DFT results

Formula	Case	Theory	Remark	Result
a-In–Ga–Zn–O with cation ratio In:Ga:Zn = 1:4:1	In atom (bonded to 5 O; 2.95 Å from the defect) at interstitial H (charge -1; as a hydroxyl; nearest metals Ga at 2.4 Å, Ga at 2.4 Å, Ga at 2.5 Å, In at 2.7 Å and In at 2.9 Å)	DFT (r2SCAN)	not checked against measurements; a learned potential made the glass; metals trap two of the electrons, and in HSE06 such forms are almost never as stable as charge +1; includes a lasting rearrangement of the glass; without the cell's charged background, about 0.2 eV higher per unit of positive charge; with the core hole its sign may differ	initial-state contribution to the In 1s binding energy shift from the average over In atoms in the defect-free film -0.10 eV; initial-state In 1s core-level binding energy shift relative to the same atom in the defect-free structure -0.45 eV
the reaction SiCl3CH3* → CH3* + SiCl3* on Si-terminated C49-TiSi2(021) (axes a < c < b)	-	rev-vdW-DF2	not checked against measurements	reaction energy with each species adsorbed separately -0.70 eV
(100) face of β-ZrF₄	ligand transfer F* + SiHCl(CH3)2 → Cl* + SiHF(CH3)2, which hands Cl to a top Zr atom (originally bonded to 6 F), A = 1.54 nm² per surface cell	r2SCAN+rVV10	-	r(Cl–Zr) for the newly formed bond, product 2.32 Å
the reaction Ir(C2H4)2(Cp)* + O* → Ir(cyclo[CCHCHCHCH])(C2H4)2* + OH* on Ir(211)	-	harmonic transition-state theory on r2SCAN+rVV10//rev-vdW-DF2	the same calculation in rev-vdW-DF2 missed its lab check on barriers	common logarithm of the rate constant of the forward reaction in s⁻¹ per site, at 200 °C and unit coverages 2.6; common logarithm of the rate constant of the forward reaction in s⁻¹ per site, at 300 °C and unit coverages 4.6; common logarithm of the rate constant of the forward reaction in s⁻¹ per site, at 400 °C and unit coverages 6.0; log10 k_b (s⁻¹ per site, unit coverages) at 300 °C -13.8
an N dangling bond (backed by three Al) near the interface of Al2O3 on Al0.25Ga0.75N(0001)	1.1 Å into the Al0.25Ga0.75N from interface 2, the N face, (000-1), of Al0.25Ga0.75N against Al2O3, total charge +1, reaction: among the atoms of N-H + H on an anion, a step that breaks N-H, Al-O and O-H and forms N-H and O-H	hybrid DFT (HSE06)	one path at one site in one model; a more direct path may be much lower; not checked against measurements	E(TS) − E(neutral DB) − E(H₂, gas) − E(hole at Al₀.₂₅Ga₀.₇₅N VBM) -3.14 eV
amorphous HfO₂ with 6.7 OH/nm²	reaction RuCpEt(CO)2 → Ru(C5H5)(CO)2* + Et* (RuCpEt(CO)2 = dicarbonyl(cyclopentadienyl)(ethyl)ruthenium), 1.19 nm² periodic slab, gas held at 10 Pa	transition-state theory on HSE06-D3(BJ)//r2SCAN+rVV10	r2SCAN+rVV10 missed its lab check on sticking probabilities; a lower path may exist; a structure isn't fully relaxed; one patch of a glass that a learned potential made; the saddle may be that of another motion; with estimated vibrations	common logarithm of the forward reaction rate coefficient (per second, from the adsorbed state) at 250 °C -13.1
MoOBr3 adsorbed on Mo(110)	-	rev-vdW-DF2	this method missed its lab check	adsorption energy, with more negative values meaning stronger binding -5.92 eV; formation energy relative to Mo(s), HBr(g), H₂O(g) and H₂(g) -6.61 eV
Si	pair made of the H interstitial and Sn at a substitutional site, overall spin moment 1 μB when the defect charge is 0, 0 μB when it is -1	DFT (r2SCAN)	one charge is never the lowest (negative U); such energies were too low in their lab check	vertical emission energy for recombination of a conduction band electron with the defect in charge state 0 0.31 eV; optical ionization energy (vertical) for electron detrapping from charge -1 0.48 eV; vertical emission energy for radiative capture of a hole by the defect in charge state -1 0.29 eV; vertical absorption energy for exciting a valence band electron to the defect at charge 0 0.47 eV
the reaction TiCl4* + AlCl3* → AlCl4* + TiCl3* on Al-terminated γ-TiAl(110)	-	r2SCAN+rVV10//rev-vdW-DF2	the same calculation in rev-vdW-DF2 missed its lab check; close to its periodic image, so may depend on the cell's size; the slab's lower magnetic state isn't used	activation energy relative to the separately adsorbed reactants 1.00 eV
gas-phase reaction TaCl4 → TaCl3 + Cl	-	ωB97M-V//PBE0-D3(BJ)	spin-contaminated; a ground state's spin is unsure	enthalpy of bond dissociation at 298 K 417.5 kJ mol⁻¹; Gibbs free energy of reaction at 298 K and 1 bar 380 kJ mol⁻¹; Gibbs free energy of reaction at 500 K and 1 bar 355 kJ mol⁻¹; Gibbs free energy of reaction at 700 K and 1 bar 329 kJ mol⁻¹
aqueous SiF₃-OSi(OH)₃ + NH₃ reaction (Si–O cleavage, SiO₂ cluster model)	associative attack at 1 molar etchant, with 3 more water molecules included explicitly	ωB97M-V/SMD//B3LYP-D4	this method missed its lab check	Gibbs free energy of the reactant complex relative to the separated reactants at 25 °C 14.6 kJ mol⁻¹; G(TS1) − G(separated reactants) for Si–N formation at 25 °C 24.5 kJ mol⁻¹; free energy of intermediate 1 (adduct) at 25 °C with respect to the separated reactants -15.4 kJ mol⁻¹; Gibbs energy at 25 °C of the second transition state, where the silicon–oxygen bond forms, referenced to infinitely separated reactants 9.3 kJ mol⁻¹; G_rel of intermediate 2 (adduct, 25 °C, reference: reactants at infinite separation) -15.1 kJ mol⁻¹; Gibbs free energy change for forming the third intermediate (adduct) from the isolated reactants at 25 °C 15.3 kJ mol⁻¹
an isolated pair of neutral Ni and Se atoms	lowest electronic state found, head-on collision, by centre-of-mass energy	scalar-relativistic CCSD(T)	not checked against measurements	r_min(E = 3 eV) 1.561 Å; r_min(E = 10 eV) 1.418 Å; r_min(E = 30 eV) 1.228 Å; r_min(E = 100 eV) 0.994 Å
the gas-phase dissociative electron attachment e⁻ + SiF2(NH2) → SiF(NH2)⁻ + F	-	ωB97M-V//ωB97X-D3(BJ)	not checked against measurements	thermodynamic energy threshold E_thr at 0 K 4.75 eV
NaCl-type Al₀.₆₇Sc₀.₃₃N with Gd substituting 12.5% of the cations	σ = 0, single SQS configuration, Al₂₆Sc₁₆Gd₆N₄₈	DFT (PBEsol)	not checked against measurements	a-axis lattice parameter 4.365 Å
oxygen vacancy (V_O) in low-density amorphous InGaZnO₄ (ρ = 5.53 g/cm³)	-	HSE06 (relaxed in HSE06)	a learned potential made the glass; not checked against measurements; the RPA puts such levels lower in energy	spread (σ) between samples of the ε(+2/0) level, each charge at its own most stable site 0.11 eV
amorphous SiO₂ with 4.1 OH/nm²	reaction O-H* + HfCpCl3 → O-HfCl3* + CpH (HfCpCl3 = trichloro(cyclopentadienyl)hafnium) at a full inhibitor layer of bis(dimethylamino)dimethylsilane (bound by SiMe2(NMe2)2 + H* → SiC4H12N* + C2H7N; 2.1 per nm²), 1.45 nm² periodic slab, gas held at 10 Pa	transition-state theory on rev-vdW-DF2//r2SCAN+rVV10	not checked against measurements; an unconfirmed saddle; one patch of a glass that a learned potential made; the slab has a lower form; with estimated vibrations	common logarithm of the forward reaction rate coefficient (per second, from the adsorbed state) at 250 °C -8.8